Calculated properties

Within the study of adsorption in BEEF-vdW (on RPBE's structures), CoCuSb2(10-10) [P-3m1] is found to have a σ_BEEF-vdW(ΔE_ads(H)) of 0.10 eV, a σ_BEEF-vdW(ΔE_ads(O)) of 0.23 eV and a Bayesian error estimate (BEEF-vdW) for the difference in hydrogen and oxygen adsorption energies of 0.19 eV.

ζ-Cu10Sn3(10-10) [P63/m] was studied in the study of adsorption in BEEF-vdW (on RPBE's structures), where its σ_BEEF-vdW(ΔE_ads(H)) equals 0.08 eV.

Within the study of adsorption in BEEF-vdW (on RPBE's structures), the (01-12) surface of Pd20Te7 [R-3] is found to have a σ_BEEF-vdW(ΔE_ads(H)) of 0.09 eV, a BEEF-vdW uncertainty in the adsorption energy of CO of 0.14 eV and a standard deviation of E_ads(H) − E_ads(CO) over the BEEF-vdW ensemble of 0.08 eV.

The (10-10) surface of GaTi3N2 [P63/mmc] (slab: large) was studied in the study of adsorption in BEEF-vdW (on RPBE's structures), where its σ_BEEF-vdW(ΔE_ads(H)) equals 0.07 eV.

GdCu3Al2(110) [Cmmm] was studied in the study of adsorption in BEEF-vdW (on RPBE's structures), where its σ_BEEF-vdW(ΔE_ads(H)) equals 0.11 eV, its BEEF-vdW uncertainty in the adsorption energy of CO equals 0.46 eV and its standard deviation of E_ads(H) − E_ads(CO) over the BEEF-vdW ensemble equals 0.39 eV.

full-Heusler Co2MnAl(110) was studied in the study of adsorption in BEEF-vdW (on RPBE's structures), where its σ_BEEF-vdW(ΔE_ads(H)) equals 0.06 eV, its BEEF-vdW uncertainty in the adsorption energy of CO equals 0.13 eV and its standard deviation of E_ads(H) − E_ads(CO) over the BEEF-vdW ensemble equals 0.08 eV.

Within the study of adsorption in BEEF-vdW (on RPBE's structures), the (130) surface of Zr3GaC [Cmcm] (slab: large) is found to have a σ_BEEF-vdW(ΔE_ads(H)) of 0.08 eV.

Within the study of adsorption in BEEF-vdW (on RPBE's structures), ZrTiC(100) [C2/m] is found to have a σ_BEEF-vdW(ΔE_ads(H)) of 0.10 eV.

The (100) surface of PdSi [P213] was studied in the study of adsorption in BEEF-vdW (on RPBE's structures), where its σ_BEEF-vdW(ΔE_ads(H)) equals 0.43 eV, its BEEF-vdW uncertainty in the adsorption energy of CO equals 0.36 eV and its standard deviation of E_ads(H) − E_ads(CO) over the BEEF-vdW ensemble equals 0.11 eV.

Within the study of adsorption in BEEF-vdW (on RPBE's structures), CsMo3S3(10-10) [P63/m] is found to have a σ_BEEF-vdW(ΔE_ads(H)) of 0.15 eV, a σ_BEEF-vdW(ΔE_ads(S)) of 0.12 eV and a Bayesian error estimate (BEEF-vdW) for the difference in hydrogen and sulfur adsorption energies of 0.14 eV.

Within the study of adsorption in BEEF-vdW (on RPBE's structures), CsPdTe(100) [C2/m] is found to have a σ_BEEF-vdW(ΔE_ads(H)) of 0.10 eV, a σ_BEEF-vdW(ΔE_ads(S)) of 0.09 eV and a Bayesian error estimate (BEEF-vdW) for the difference in hydrogen and sulfur adsorption energies of 0.12 eV.

Within the study of adsorption in BEEF-vdW (on RPBE's structures), the (201) surface of Zr3Sn4Sb2 [C2] is found to have a σ_BEEF-vdW(ΔE_ads(H)) of 0.10 eV.